Calculated properties

Calculations on the reaction [C2F3O2]* + HfCp(NMe2)3 → NMe2* + [C2F3O2]Hf(C5H5)(NMe2)2* (HfCp(NMe2)3 = (cyclopentadienyl)tris(dimethylamido)hafnium) at a full inhibitor layer of CF3COOH (bound by CF3COOH + OH* → C2O2F3* + H2O; 4.2 per nm²) on a-HfO₂ (6.7 OH/nm²) (1.19 nm² cell) with optB88-vdW//r2SCAN+rVV10 (remark: not checked against measurements; an unconfirmed saddle; one patch of a glass that a learned potential made) yield a ΔE‡ relative to the separated reactants of 0.30 eV and a reaction barrier from the adsorbed state of 1.30 eV.

Calculations on Ga at a substitutional site in Au (space group No. 225) with RPBE + defect scattering theory yield a residual resistivity per atomic percent in the dilute limit of 2.36 μΩ cm per at.%.